Simulation summary

a mean-field microkinetic model on rev-vdW-DF2 (worse than guessing on published processes) gives thermal ALD of NbSi2 on Si-terminated NbSi2(10-12) using Nb(CH3)3Cl2 and then SiH4 (doses: 10 Pa for 2 s then 100 Pa for 10 s, with 5 s purges) (remark: this model missed its lab check; the model has no sink for the precursor's carbon, so any that stays limits growth; some by-products' volatility is assumed; saturation is unsure, as dense layers rebuild the surface; no growth of NbSi2, with solid SiC favoured; that may be false, as this functional puts deposition too far uphill) a net Nb atom uptake per ALD cycle at 200 °C of 0.00 atoms/nm², a net Si atom uptake per ALD cycle at 200 °C of 0.00 atoms/nm², a net Nb atom uptake per ALD cycle at 300 °C of 0.00 atoms/nm² and a net Si atom uptake per ALD cycle at 300 °C of 0.00 atoms/nm².